{"formula": "HfFe5", "sg": "F-43m", "case": "at a pressure of 7.5 GPa", "xc": "r2SCAN", "net spin moment [μB per atom]": 1.94}
{"formula": "Al2PSb", "sg": "R3m", "case": "at a pressure of 1 GPa", "xc": "PBE0-1/3", "calculated minimum direct energy gap [eV]": 2.462}
{"formula": "Cd2Zn3S3Se2", "sg": "Imm2", "case": "(010) plane strained biaxially by +1%", "xc": "PBEsol", "calculated minimum direct energy gap [eV]": 1.066}
{"formula": "CsTlCaBrI3", "sg": "Imm2", "xc": "TPSS", "average volume per atom [A^3/atom]": 47.0}
{"formula": "HfNi2P2", "sg": "P-3m1", "xc": "PET-OMAD-S (machine-learned potential)", "elastic constant C44 [GPa]": 64.20, "Poisson's ratio (Hill)": 0.327, "longitudinal sound velocity vl (polycrystalline) [km s⁻¹]": 5.542, "vt (polycrystal) [km s⁻¹]": 2.809, "elastic Debye temperature θD [K]": 390.1}
{"formula": "AuAlSe2", "sg": "P42/m", "case": "at the lattice parameters of AgAlSe2", "xc": "HSE06", "calculated band gap [eV]": 3.72}
{"formula": "LiIn2NbO6", "sg": "R3", "xc": "SevenNet-0+D3(BJ) (machine-learned potential)", "compression modulus [GPa]": 84}
{"formula": "AgTl2AsS2", "sg": "I-4m2", "case": "at a pressure of 1 GPa", "xc": "r2SCAN", "remark": "without LO-TO splitting", "highest Γ-point phonon frequency [1/cm]": 263}
{"formula": "Cu2CdSiS2Te2", "sg": "Fmm2", "xc": "r2SCAN", "hole conductivity effective mass (directional harmonic mean) [m_e]": 0.503}
{"formula": "AgHg2InS4", "sg": "Cm", "xc": "HISS+SOC", "hole conductivity effective mass (directional harmonic mean) [m_e]": 0.401}
{"formula": "MgZn2Se2Te", "sg": "Cm", "xc": "PBEsol", "remark": "without LO-TO splitting", "highest Γ-point phonon frequency [1/cm]": 288}
{"formula": "TiIrRhCu", "sg": "Pmmm", "xc": "LDA", "average volume per atom [A^3/atom]": 13.1}